Task: estimate the DFT-PBE result for HfCoNi2Si4 (space group Pm) (-0.8% uniaxial strain along [100]).
Answer: longest Hf bond length in the first coordination shell 3.470 angstrom and ⟨ε⊥⟩ 0.296 %

Q: What does DFT-PBEsol give for HfGe2SiO8 (space group Cmmm) (+2.4% uniaxial strain along [010])?
A: The longest Hf bond length in the first coordination shell is 2.087 angstrom and the ⟨ε⊥⟩ is -0.171 %.

Q: What does DFT-PBE give for orthorhombic Hf1 O8 Zr3 (space group Pmm2) (biaxially strained by +1.5% in the (010) plane)?
A: The longest Hf bond length in the first coordination shell is 2.078 angstrom and the strain component in the direction normal to (010) is -1.172 %.

Q: What does DFT-PBEsol give for Hf3Zr (space group Pmm2)?
A: The longest Hf bond length in the first coordination shell is 3.178 angstrom.

Q: What does DFT-PBEsol give for orthorhombic Hf1 O5 W1 (space group Pmma) (at p = 5 GPa)?
A: The longest Hf bond length in the first coordination shell is 2.435 angstrom and the relative volume variation is -2.279 %.

Task: estimate the DFT-PBEsol result for monoclinic Hf1 Nb1 O8 Ti2 (space group Cm) (biaxially strained by +0.8% in the (100) plane).
Answer: longest Hf bond length in the first coordination shell 2.256 angstrom and strain component in the direction normal to (100) -0.910 %

Q: What does PBE+D3(BJ) give for monoclinic Hf1 Se4 Ti1 (space group C2/m) (biaxially strained by -2.25% in the (001) plane)?
A: The longest Hf bond length in the first coordination shell is 2.640 angstrom and the strain component in the direction normal to (001) is 1.540 %.

Task: estimate the DFT (r2SCAN) result for monoclinic Hf1 N3 Nb2 (space group P2/m) (at p = 15 GPa).
Answer: longest Hf bond length in the first coordination shell 2.204 angstrom and relative volume variation -4.370 %

Q: What does DFT-PBE give for HfSiO4 (space group Cmmm) (-2% biaxial strain in the (001) plane)?
A: The longest Hf bond length in the first coordination shell is 2.063 angstrom and the strain component in the direction normal to (001) is 1.383 %.

Q: What does DFT-PBE give for orthorhombic F8 Hf1 Na3 (space group Cmcm)?
A: The longest Hf bond length in the first coordination shell is 2.020 angstrom.

Q: What does DFT-PBEsol give for HfV3Si8 (space group Amm2)?
A: The longest Hf bond length in the first coordination shell is 2.832 angstrom.

Q: What does DFT-PBE give for orthorhombic Hf2 N3 Ti1 (space group Immm) (biaxially strained by +1.6% in the (001) plane)?
A: The longest Hf bond length in the first coordination shell is 2.263 angstrom and the strain component in the direction normal to (001) is -1.070 %.